Calculated properties

The reaction HfCp2Me2 → C12H15Hf* + H* (by C-H scission; HfCp2Me2 = bis(cyclopentadienyl)dimethylhafnium) at a full inhibitor layer of acetylacetone (enol) (bound by Hacac → C5H7O2* + ½ H2; 2.5 per nm²) on bare Ru(0001) (1.57 nm² cell, gas at 10 Pa) was studied in transition-state theory on r²SCAN+rVV10 (remark: not checked against measurements; the inhibitors move aside, over an unknown barrier; with estimated vibrations), where its log10 of the prefactor of the reaction from the adsorbed state in s⁻¹ (250 °C) equals 10.6 and its log10 of the rate constant of the reaction from the adsorbed state in s⁻¹ (250 °C) equals -2.3.

Within transition-state theory on r²SCAN+rVV10, the reaction [C6H7N]* + HfCl4 → [C6H7N]·HfCl4 at a full inhibitor layer of aniline (bound by aniline → aniline*; 3.3 per nm²), less one molecule per cell, on amorphous HfO<sub>2</sub> surface with 6.7 F atoms per nm² (1.19 nm² cell, gas at 10 Pa) (remark: not checked against measurements; one patch of a glass that a learned potential made; the slab has a lower form; with estimated vibrations) is found to have a log10 of the prefactor of the reaction from the adsorbed state in s⁻¹ (250 °C) of 13.1 and a log10 of the rate constant of the reaction from the adsorbed state in s⁻¹ (250 °C) of 1.2.